DFT results

r²SCAN on r²SCAN+rVV10 geometries predicts that one Kr atom in vitreous Nb₂O₅ (most favorable site in one cell, center to nearest glass atom 2.6 Å before insertion, shortest contact after insertion 2.81 Å for Kr–O) (remark: not checked against measurements; a learned potential made the glass) has an energy of solution from the gas phase (negative if energetically favourable) of 0.88 eV. PBEsol on HSE06 geometries gives an arsenic–fluorine defect pair (As_N–F_N) in gallium(III) nitride (GaN) (charge +1, spin 1/2, about C1 symmetry, nucleus: F with 3 Ga at 1.99 to 2.29 Å, part of the defect, 2.54 Å from the atom with the most spin) (remark: this charge is never the stable one; in a test radical the isotropic part was over 25% off the all-electron value) a ¹⁹F isotropic hfc constant of 933 MHz and an anisotropic hf coupling A_aniso of ¹⁹F (A∥ = A_iso + 2A_aniso) of 95.3 MHz. r²SCAN+rVV10 gives a single Ni adatom on Cu(110) under 1.5% of biaxial tension (remark: this method missed its lab check on metal adatoms; the adatom is metastable, as it's lower once it enters or rearranges the surface) a ΔE_ads from the free atom (negative = exothermic) of -3.817 eV. harmonic transition-state theory on r²SCAN+rVV10//rev-vdW-DF2 predicts that Al(CH₃)₃* → Al(CH₃)₂* + CH₃* on Br-precovered, Al-terminated Al₃Ti(110) (8.6 Br/nm²) (supercell area of 1.4 nm²) (remark: the same calculation in rev-vdW-DF2 missed its lab check on clean surfaces' barriers; the surface itself rearranges; the layer rearranges into a lower form than its reference; an adsorbed state may be short-lived; it may split as it lands; the layer has a lower arrangement that the search missed; counts from the reactant's rearranged layer; the top may be too high, as its layer is in a higher form than the reactant's; may include a further rebuilding of the surface) has a base-10 logarithm of the forward reaction rate constant in s⁻¹ at 200 °C of 1.9, a base-10 logarithm of the forward reaction rate constant in s⁻¹ at 300 °C of 3.4 and a base-10 logarithm of the forward reaction rate constant in s⁻¹ at 400 °C of 4.4. r²SCAN+rVV10 predicts that the reaction Cd(CO)2* + 2 F* → Cd vacancy + CdF2(CO)2(g) at a top Cd atom (originally bonded to 7 F) on CdF₂ (111) (1.50 nm² supercell) (remark: not checked against measurements; a state may be metastable) has an energy required for desorption of the etch product of 2.81 eV. ωB97M-V/SMD//B3LYP-D4 gives the third intermediate in the aqueous cleavage of the B-N bond of B(NH2)2-NHB(NH2)2 (a cluster model of boron nitride) by HF with H3O⁺ (3 further explicit waters, etchant at 1 mol/L, its parts already together, associative path; at this point: adduct) a Wiberg bond index of the B–N bond to the leaving group of 0.71, an IAO charge on the central B atom of 0.92 e, an IAO atomic charge on the departing N atom of -0.72 e and a Wiberg bond index (WBI) for the new B-F bond of 0.78. r²SCAN gives an O atom (bonded to 2 In and 1 Ga; 2.77 Å from the defect) at an O vacancy holding one H (charge +1; as H on metal; the missing O was bonded to 3 In and 1 Zn; nearest metals In at 2.1 Å, In at 2.2 Å, Zn at 2.2 Å, In at 2.4 Å and Ga at 2.9 Å) in amorphous indium gallium zinc oxide with an atomic ratio of In:Ga:Zn = 3:1:1 (remark: not checked against measurements; a learned potential made the glass; without the cell's charged background, about 0.2 eV higher per unit of positive charge; with the core hole its sign may differ) an initial-state O 1s core-level binding energy shift relative to the O average in the defect-free film of 0.32 eV and an initial-state oxygen 1s core-electron binding energy minus that of the same atom without the defect of 0.35 eV. HSE06 gives iodine on the tellurium site (I_Te) in ordered Mg₀.₇₅Cd₀.₂₅Te (P4̄3m) (atomically ordered alloy) (remark: spin-orbit coupling matters here, and is left out; the host's gap may be too narrow; this method missed its lab check) a (1+/1-) defect level above the top of the valence band of 2.63 eV and a (1+/1-) defect level below the bottom of the conduction band of 0.12 eV. r²SCAN on HSE06 geometries gives a chlorine–lanthanum defect pair (Cl_O–La_Zr) in monoclinic zirconium oxide (charge +1, spin 1/2, on the O site with 3 Zr at a mean 2.09 Å, about C1 symmetry, nucleus: O with 4 Zr at 2.17 to 2.28 Å, 2.8 Å from the atom with the most spin) (remark: this charge is never the stable one; in a test radical the isotropic part was over 25% off the all-electron value) a ¹⁷O A_iso of -6.48 MHz and a ¹⁷O dipolar hyperfine coupling T (A∥ = a_iso + 2T) of -5.11 MHz. RPBE ΔSCF on r²SCAN+rVV10 geometries gives a Br atom (bonded to 3 Pt of the surface) of reacted HBr (split into Br (on Pt) and H (on Pt)) on bare Pt(111) (coverage 0.94 per nm²) (remark: not checked against measurements; other products may be lower) a BE(Br 3d5/2) + Φ(adsorbate-free surface) − BE(Br 3d5/2, Br bonded to H in HBr gas) of -2.76 eV. LAK on r²SCAN geometries gives an In atom (bonded to 6 O; 3.96 Å from the defect) at interstitial H (charge -1; as H on metal; nearest metals Zn at 1.7 Å, In at 1.9 Å, In at 2.2 Å, In at 2.8 Å and In at 3.2 Å) in amorphous In-Ga-Zn oxide (In:Ga:Zn = 3:1:2) (remark: such values missed their lab check, which had only other elements; a learned potential made the glass; usually not the lowest form at this charge; the sign means little, as η is near 1) a C_Q(¹¹⁵In) of 130 MHz. r²SCAN ΔSCF predicts that an In atom (neighbours O at 2.08, 2.10, 2.12, 2.18 and 2.23 Å; nearest metal Ga at 2.98 Å; 2.53 Å from the defect) at an O vacancy (charge +2; the missing O was bonded to 1 In, 1 Ga and 2 Zn; nearest metals Zn at 1.9 Å, Ga at 2.0 Å, Zn at 2.4 Å, In at 2.5 Å and Ga at 3.2 Å) in amorphous-phase InGaZnO₄ (remark: not checked against measurements; a learned potential made the glass; without the cell's charged background, about 0.2 eV higher per unit of positive charge) has an In 3d XPS binding energy shift vs. the mean over In atoms in the defect-free film of 0.11 eV. r²SCAN on HSE06 geometries predicts that a vacancy–vacancy defect pair (V_O–V_O) in zirconium orthosilicate (ZrSiO₄) (I4₁/amd) (charge +1, spin 1/2, about C2v symmetry, nucleus: O with 1 Si at 1.65 Å and 2 Zr at 2.15 to 2.29 Å, 1.65 Å from the atom with the most spin, mean of 2 alike) has a ¹⁷O CQ of -2.42 MHz and an integrated spin magnetization in the atom's Voronoi volume of 0.029 electrons. r²SCAN predicts that an O vacancy with added N near the interface of monoclinic HfO2(001) on amorphous SiO2 (5.9 Å into the monoclinic HfO2 from interface 1) (remark: one site in one model; the same calculation in HSE06 missed its lab check) has a trap level Et(+4/+3) above EV of monoclinic HfO₂ of 0.08 eV, a trap level Et(+3/+2) above EV of monoclinic HfO₂ of 0.50 eV, a trap level Et(+2/+1) above EV of monoclinic HfO₂ of 0.83 eV and a trap level Et(+1/-1) above EV of monoclinic HfO₂ of 1.28 eV. rev-vdW-DF2 gives an ordered monolayer of the thiol C12H10S (R-SH → RS* + ½ H2, R = biphenyl-4-yl) on bare Ir(111) (5.24 molecules per nm², 2 per cell) (remark: this kind of calculation missed its lab check; such changes were mostly too negative) a work function shift relative to the uncoated surface of -2.75 eV. PBEsol predicts that polar orthorhombic (Pca21) Hf0.5Zr0.5O2 with uncompensated vacancies on 1.56% of the O sites (clamped to the polar phase's (111) plane at -2% biaxial strain, in its own lowest orientation, one quasi-random Hf16Zr16O63 cell) (remark: not checked against measurements) has a relative energy (polar Pca2_1 film = 0) of -0.3 meV per formula unit. r²SCAN+rVV10 predicts that initially bare ZrN(100) with 7.2 N per 100 Å² replaced by O (0.84 nm² supercell) has a total number of ruptured back bonds in the cell of 0. LC-ωPBE-D3(BJ)/SMD//B3LYP-D4 gives the reaction of Ti(OH)₂F–OTi(OH)₃ (model compound for TiO₂) with HF and the H₃O⁺ ion that cleaves the Ti–O linkage in water (with 3 extra waters treated explicitly, 1 mol L⁻¹ preassembled etchant, metal first coordinates the incoming group) (remark: this method missed its lab check; includes the metal's uptake of water; the metal may hold too few waters; forms with a further bridge, which can be much lower, were left out) a free energy of the pre-reaction complex with respect to the isolated reactants at 25 °C of -41.1 kJ mol⁻¹, a ΔG at 25 °C from the separated reactants to the first transition state (Ti–F bond formation with hydrogen transfer) of -9.9 kJ mol⁻¹, a relative free energy of the pre-cleavage intermediate carrying a new non-aqua ligand on the metal (25 °C, sum of isolated reactants set to zero) of -79.9 kJ mol⁻¹, a free energy of the second transition state (Ti–O bond breaking) relative to the isolated reactants at 25 °C of -33.9 kJ mol⁻¹ and a Gibbs energy ΔG of the post-reactive complex relative to the reactants at infinite separation (25 °C) of -48.1 kJ mol⁻¹. rev-vdW-DF2 with HSE06 band edges gives fluorine on the selenium site (F_Se) in ordered ZnSe₀.₂₅S₀.₇₅ (P4̄3m) (ordered alloy, chemical potentials referenced to the elemental phases) (remark: not checked against measurements) a formation energy with the Fermi level at midgap of -1.25 eV and an energetically most favorable charge state, Fermi level halfway between VBM and CBM of 1 e. r²SCAN predicts that an O atom (of a hydroxyl; neighbours Ga at 1.89 Å (which has 5 O), Ga at 1.90 Å (4 O); H at 1.002 Å; 1.0 Å from the defect) at interstitial H (charge -1; as a hydroxyl; nearest metals Ga at 2.3 Å, Ga at 2.4 Å, Ga at 2.6 Å, Ga at 2.7 Å and Ga at 2.8 Å) in amorphous indium gallium zinc oxide with an atomic ratio of In:Ga:Zn = 1:4:1 (remark: not checked against measurements; a learned potential made the glass; metals trap two of the electrons, and in HSE06 such forms are almost never as stable as charge +1; includes a lasting rearrangement of the glass; without the cell's charged background, about 0.2 eV higher per unit of positive charge; with the core hole its sign may differ) has an initial-state O 1s core-level binding energy shift relative to the O average in the defect-free film of 1.10 eV and an initial-state oxygen 1s core-electron binding energy minus that of the same atom without the defect of 0.60 eV. rev-vdW-DF2 predicts that a bilayer of ZrSSe (S-Zr-Se from the bottom) on SnS2 in AbC AcB stacking (sites lettered from the bottom, anions in capitals, strained to a common lattice) (remark: not checked against measurements) has an electrostatic potential difference (vacuum above minus vacuum below) of 31.7 mV, a rigid-layer shear (C) mode frequency of 14.4 cm^-1 and an ω_LBM (rigid layers) of 33.2 cm^-1. HSE06 ΔSCF on r²SCAN+rVV10 geometries predicts that a C atom (in C2H5O; bonded to 3 H and C) of the adsorbed product of the step OH* + EtOH → OEt* + H2O on hydroxylated wurtzite ZnO(0001), with 5.6 bridging OH per nm² (coverage 0.92 per nm²) (remark: not checked against measurements; the slab has an unscreened polarization field; the product may have lower forms) has a C 1s chemical shift relative to C bonded to 3 H and C in gas-phase EtOH of -1.81 eV. HSE06-D3(BJ)//r²SCAN+rVV10 predicts that the reaction OH* + MeSO3H → O3SMe* + H2O (surface group's replacement) on hydroxylated (111) surface of MgO with 13.1 bridging OH nm⁻² (0.91 nm² supercell) (remark: not checked against measurements; a higher saddle may lie on the way; a lower path may exist; the saddle covers only a later part of the step; the saddle covers only part of the step; the saddle may be that of another motion) has an activation energy of the reverse step, largest rise from a minimum to a saddle of 1.02 eV. transition-state theory with Eckart tunneling on r²SCAN-D4//ωB97X-D3(BJ) predicts that the gas-phase formation of SiI₂(OH)₂ and H₂ from SiHI₂OH and H₂O by protonolysis (remark: the same calculation in ωB97M-V missed its lab check on rates) has a log10 of the bimolecular rate constant in cm³/(molecule·s) at 100 °C (high-pressure limit) of -29.8, a log10 of the bimolecular rate constant in cm³/(molecule·s) at 200 °C (high-pressure limit) of -26.6, a log10 of the bimolecular rate constant in cm³/(molecule·s) at 300 °C (high-pressure limit) of -24.4 and a log10 of the bimolecular rate constant in cm³/(molecule·s) at 400 °C (high-pressure limit) of -22.8. BEEF-vdW on rescaled rev-vdW-DF2 geometries predicts that Ni/Si-terminated NiSi(010) with one Si atom 5.0 Å below the surface replaced by Mo (indices refer to a cell with b < a < c) (remark: the same calculation in rev-vdW-DF2 missed its lab check on pure metals) has a ΔE_sub (Mo from Mo(s), Si to Si(s)) of 2.79 eV. r²SCAN+rVV10 gives zincblende AlN with 4.17% of the cations replaced by Si and 4.17% of the anions by C (relaxed lattice parameters and positions (zero stress), one Al₄₆Si₂C₂N₄₆ SQS, no configurational averaging) an ECN of C of 3.8 and a mean bond length of carbon atoms of 1.881 Å. r²SCAN+rVV10 predicts that scandium- and chlorine-doped tetragonal ZrO₂ (space group P42/nmc) with Sc on 6.25% of the cation sites and Cl on 3.12% of the anion sites (relaxed lattice parameters and positions (zero stress), one Zr₃₀Sc₂O₆₂Cl₂ SQS, no configurational averaging) (remark: the tetragonal cell is distorted, and is tetragonal only on average) has an ECN of Cl of 3.8 and a mean bond length of chlorine atoms of 2.612 Å. r²SCAN predicts that an O atom (bonded to 4 Zn; 3.86 Å from the defect) at an O vacancy with one H 3.5 Å away (charge -1; as H on metal; the missing O was bonded to 1 In and 3 Zn; the metals nearest to the vacant site are In at 1.6 Å, Zn at 1.9 Å, Zn at 2.6 Å, Zn at 2.6 Å and Zn at 3.0 Å) in amorphous indium zinc oxide with an atomic In:Zn ratio of 1:5 (remark: not checked against measurements; a learned potential made the glass; metals trap two of the electrons, and in HSE06 such forms are almost never as stable as charge +1; includes a lasting rearrangement of the glass; without the cell's charged background, about 0.2 eV higher per unit of positive charge; with the core hole its sign may differ) has an initial-state O 1s core-level binding energy shift relative to the O average in the defect-free film of 0.20 eV and an initial-state oxygen 1s core-electron binding energy minus that of the same atom without the defect of 0.16 eV. LDA predicts that polar orthorhombic (Pca21) Hf0.25Zr0.75O2 with La on 6.25% of the cation sites and compensating vacancies on 1.56% of the O sites (stress-free, one quasi-random Zr23Hf7La2O63 cell) (remark: not checked against measurements) has a K_VRH of 211 GPa and an arithmetic mean of the Voigt and Reuss shear moduli of 100 GPa. r²SCAN+rVV10 gives an O vacancy near the interface of amorphous SiO₂ on one-layer MoS₂ (depth 6.5 Å in a-SiO₂ from interface 2, 2-fold Si-coordinated site, EF = EV(1L-MoS₂), O₂ molecule as reference) (remark: one site in one model; a nearby site is lower; a lower state of another sort isn't counted; not converged with the cell's size; not checked against measurements) a ΔHf (q = +1) of 7.83 eV. r²SCAN+rVV10 gives rs-GaN with 6.25 cation% Mg and 2.08 cation% W (relaxed lattice parameters and positions (zero stress), one Ga₄₄Mg₃WN₄₈ SQS, no configurational averaging) (remark: not checked against measurements) a lattice constant a of 4.223 Å. PBEsol predicts that the band of the rock of CH2 bonded to two C (mixed with the rock of CH3 bonded to C; one mode per cell) at the reacting site after the step Si-H* + Ru(EtCp)(dmpd) → Si-Ru(EtCp)* + Hdmpd (dmpd = 2,4-dimethylpentadienyl) on dimerized Si(100) slab (2×1 reconstruction, one terminal H per dimer atom) (1.2 nm² surface cell) (remark: not checked against measurements; the product may have lower forms; rough, from few k-points) has a sum of the two in-plane components of the infrared intensity per cell of 3.7 km/mol.